{"compound": "clean C54-TiSi2(001)", "system": "surface Si atom (bonded to Si and Ti, and to N and Co of the adsorbate; 0.3 Å above the adsorbate-free surface's top heavy atom) beside reacted Co(CO)3(NO) (split into C3CoO3 (on Si and Ti), N (on Si and Ti) and O (on Si and Ti)), adsorbed at a surface density of 0.64 × 10¹⁴ per cm²", "method": "r²SCAN+rVV10", "remark": "the thin slab distorts; the surface is metastable, as it has a lower form; other products may be lower", "bond length Si-Si [Å]": 2.52, "bond length Si-Ti [Å]": 2.58, "bond length Si-N (to the adsorbate) [Å]": 1.76, "bond length Si-Co (to the adsorbate) [Å]": 2.30}